First-principles data

When tetragonal Zr-Ru-Cd compound Zr3RuCd2 [No. 123] (in the Ti3RuCd2 lattice) is calculated with r2SCAN+D3(BJ), the density of states within about 0.2 eV of the Fermi level is 0.764 states/eV per atom.
We ran GGA-PBEsol on LuNi2Si2 [I4/mmm] (+1% uniaxial strain along [100]) and found that its density of states within about 0.2 eV of the Fermi level is 0.594 states/eV per atom, its energy relative to the unstrained cell is 0.775 meV/atom and its uniaxial stress, positive in tension is 1.889 GPa.
We ran LDA on tetragonal zirconium niobium nitride ZrNbN2 [No. 123] (shear strain of +2.25% between the [110] and [001] directions) and found that its density of states within about 0.2 eV of the Fermi level is 0.438 states/eV per atom, its mean Fermi velocity is 8.415 10⁵ m/s, its energy relative to the unstrained cell is 1.710 meV/atom and its shear stress is 2.404 GPa.
When W2Ru3Al3 [P-6m2] is calculated with GGA-PBEsol (remark: doubtful), the density of states within about 0.2 eV of the Fermi level is 0.645 states/eV per atom.
We ran GGA-PBEsol on NbCoNiAl [F-43m] (at 3 GPa) and found that its density of states within about 0.2 eV of the Fermi level is 1.003 states/eV per atom, its mean Fermi velocity is 2.113 10⁵ m/s, its spin polarisation near the Fermi level is -20.61 % and its largest spin moment on one atom is 0.468 μB.
We ran LDA on TaRhNi4 [F-43m] and found that its density of states within about 0.2 eV of the Fermi level is 1.154 states/eV per atom.
When TaAu2 [P6/mmm] is calculated with PBEsol+SOC, the density of states within about 0.2 eV of the Fermi level is 0.319 states/eV per atom, the mean Fermi velocity is 6.463 10⁵ m/s, the shear modulus (Hill average) is 73.10 GPa, the Young's modulus (Hill average) is 197.6 GPa, the elastic constant C11 is 359.3 GPa and the elastic constant C12 is 193.4 GPa.
We ran GGA-PBEsol on hexagonal Mn-Au compound MnAu5 [No. 189] (P = 6 GPa) and found that its density of states within about 0.2 eV of the Fermi level is 0.432 states/eV per atom, its spin polarisation near the Fermi level is -30.87 % and its largest spin moment on one atom is 4.013 μB.
We ran revTPSS on orthorhombic Ag-Zn-In compound Ag2ZnIn [No. 65] and found that its density of states within about 0.2 eV of the Fermi level is 0.267 states/eV per atom and its mean Fermi velocity is 10.79 10⁵ m/s.
We ran HISS on cubic Sc-Ni-Cu-Zn compound ScNiCuZn [No. 216] and found that its density of states within about 0.2 eV of the Fermi level is 0.416 states/eV per atom and its mean Fermi velocity is 7.486 10⁵ m/s.
We ran LDA (VWN) on Cu6GaGe [P-6m2] and found that its density of states within about 0.2 eV of the Fermi level is 0.316 states/eV per atom.
We ran GGA-PBEsol on Ge3Si3C2 [Pmm2] (at 4.5 GPa) and found that its density of states within about 0.2 eV of the Fermi level is 0.083 states/eV per atom.